Calculated properties

compound  symmetry  theory  result
Ti5Mn24  I-43m  r²SCAN  calculated band gap Eg 0.00 eV
K2TlUBr6  C2/m  r2SCAN+U  local magnetic moment on U 2.77 μ_B
ordered YAu2Ga1.5Al0.5  P-4m2  r²SCAN  second-order elastic constant C11 152 GPa; second-order elastic constant C12 76.1 GPa; second-order elastic constant C13 102 GPa; second-order elastic constant C33 149 GPa; second-order elastic constant C44 38.0 GPa; second-order elastic constant C66 29.2 GPa
PbCrOsO6  P312  r²SCAN  shortest Os–O distance 1.90 Å; shortest Cr–O distance 1.93 Å; shortest Pb–O distance 2.51 Å
ferrous tetrafluoroborate  C2/m  r2SCAN+U+rVV10  bulk modulus divided by modulus of rigidity 1.96; vl 3.47 km/s; S-wave velocity VS 1.91 km/s; vm 2.13 km/s; Debye temperature (ΘD) 282 K; minimum lattice thermal conductivity 0.80 W m-1 K-1
Pt2MnGa  P4/mmm  r²SCAN  N_5d(EF) of Pt in states/(eV·Pt atom) 0.13; N_3d(EF) of Mn in states/(eV·Mn atom) 0.17; N_4s(EF) of Ga in states/(eV·Ga atom) 0.059; N_4p(EF) of Ga in states/(eV·Ga atom) 0.18
GdScCl6  C2  r2SCAN+rVV10 shifted to the HSE06 gap  n(589 nm, E ⊥ ab) 1.79; refractive index at 589 nm for light polarized along a 1.83; index of refraction for b-polarized light (589 nm) 1.83
Pb3S2Cl2  C2/m  r2SCAN+rVV10  Bader partial charge averaged over Pb sites 1.14 e; Bader partial charge averaged over S sites -1.00 e; Bader partial charge averaged over Cl sites -0.71 e
FrAlH2  Cmcm  r2SCAN shifted to the HSE06 gap  calculated absorption onset energy minus bandgap 0.07 eV; photon energy at which the direct absorption coefficient reaches 10 μm⁻¹ 1.48 eV; photovoltaic efficiency limit of a 0.5 μm film from direct optical transitions 31.0 %
TcPt3  I4/mmm  r²SCAN  DOS at EF 0.57 per eV per atom
Sr2SnO2Se2  C2/m  r²SCAN  Bader partial charge averaged over Sr sites 1.58 e; Bader partial charge averaged over Sn sites 1.93 e; Bader partial charge averaged over O sites -1.35 e; Bader partial charge averaged over Se sites -1.19 e
Cs2CrI4  I4/mmm  r2SCAN+U+rVV10  local magnetic moment on Cr 3.84 μ_B
Ba6RhTe2I3  C2/m  r2SCAN+rVV10  DOS at EF 0.66 per eV per atom
Na2UMoO6  P2_1/c  r2SCAN+U shifted to the HSE06 gap  long-wavelength refractive index 2.49; electronic part of the relative permittivity (εel) 6.18; refractive index at a wavelength of 589 nm 2.66; birefringence in the long-wavelength limit 0.058; birefringence (λ = 589 nm) 0.792; photon energy at which the direct absorption coefficient reaches 1 μm⁻¹ 1.23 eV
Ag6ScF12  R-3  r²SCAN  DOS at EF 0.35 per eV per atom
LiBaPu2N4  Cmcm  r²SCAN  net magnetization 0.68 T; P(EF) 100 %